formula	space group	theory	ΔE_mix vs. I4̄2m In₃AlP₄ and I4̄2m Ga₃AlP₄ [meV atom⁻¹]
monoclinic InGa₂AlP₄	C2	GGA-PBE	11.40